Calculated properties

At the r2SCAN+rVV10 level, the LiSc3Pt4(211) surface (Im-3m) shows a surface energy per unit area of 1.62 J m⁻².

At the r2SCAN level, the Fe5Ga2Si(114) surface (I4/mmm) shows a workfunction of 4.65 eV.

At the r2SCAN level, the Nb2SiC(10-10) surface (P63/mmc) shows a surface energy per unit area of 1.98 J m⁻².

At the HSE06 level, Ba2CdCl6 (P21/c) shows a computed band-gap energy of 5.68 eV.

According to r2SCAN, the Cu2ZnSnSe2S2(010) surface (Pmn21) has an ionization energy of 5.03 eV.

At the r2SCAN+rVV10 level, Ba5In2I2 (Cmce) shows a ΔHf of -1.02 eV per atom.

Experimentally, KNbO3 (orthorhombic, Amm2) has a density of 4.617 g/cm³. According to r2SCAN, rhombohedral KNbO3 has a crystal density of 4.59 g/cm3, an energy relative to competing phases of -65 meV/atom and an atomisation energy per atom of 5.94 eV per atom.

According to r2SCAN, Cu3WO6 (Pa-3) has a total magnetic moment per atom of 0.00 Bohr magnetons per atom.

At the r2SCAN+U level, Mn7F16 (C2/m) shows a crystal density of 3.75 g/cm3 and an energy relative to competing phases of 16 meV/atom.

According to r2SCAN, AgGeAsSe (R3m) has a shear modulus μ of 20 GPa and a Young's modulus E of 55 GPa.

At the r2SCAN+rVV10 level, Pb2P2Se6 (P21/c) shows a ΔHf of -0.41 eV per atom.

According to r2SCAN, Sc2HfN (Immm) has an elongation ratio of the Wulff shape of 1.03, a Wulff shape flatness of 1.214, a dominant facet family's share of the equilibrium crystal shape (ECS) area of 33 %, a ⟨γ⟩_Wulff of 1.58 J m⁻², a formation energy of a 5 nm nanoparticle of -0.768 eV per atom and a sphericity of the Wulff shape of 0.91.

According to HSE06, ZrGe2O6 (P-31m) has a computed band-gap energy of 5.32 eV.

At the r2SCAN level, the SrZrSe3(101) surface (Pnma) shows an ionization energy of 5.58 eV.

According to HSE06, LuMoO4 (P-1) has a total magnetic moment per atom of 0.00 Bohr magnetons per atom.

At the r2SCAN level, Sc3Ga (P63/mmc) shows a minimum site-exchange energy of two unlike atoms of 1.82 eV.